HfZr2Cu (P4/mmm), +0.8% biaxial strain in the (001) plane by DFT (PBEsol) -> volume 19.4 Å³ per atom
Ge2Sn (I-4m2) by GFN1-xTB (tight binding) -> volume 26.8 Å³ per atom